{"formula": "Cd4HgS4Te", "sg": "Imm2", "case": "-2% biaxial strain in the (001) plane", "xc": "Stillinger-Weber (force field)", "E(ε) − E(0) [meV/atom]": 6.488, "half-trace of the in-plane stress tensor (compression negative) [GPa]": -2.017}
{"formula": "rhombohedral Zr6CSb", "sg": "R-3, rhombohedral", "xc": "DFT-PBEsol", "single-crystal elastic constant C33 [GPa]": 196.3, "single-crystal elastic constant C44 [GPa]": 46.72, "Poisson's ratio (Voigt–Reuss–Hill average)": 0.300, "vL (polycrystal) [km s⁻¹]": 5.065, "S-wave velocity of the polycrystalline material [km s⁻¹]": 2.705, "Debye characteristic temperature from elastic data [K]": 330.1}